Computed values

With r2SCAN, we obtain for an O vacancy with added 2 H near the interface of Al2O3 on cation-terminated In0.5Ga0.5As(001) (0.1 Å into the In0.5Ga0.5As from interface 1, the upper cation-terminated (001) face of In0.5Ga0.5As against Al2O3) (remark: one site in one model; the same calculation in HSE06 missed its lab check) a +2/0 trap level above the In0.5Ga0.5As valence band edge of 0.18 eV.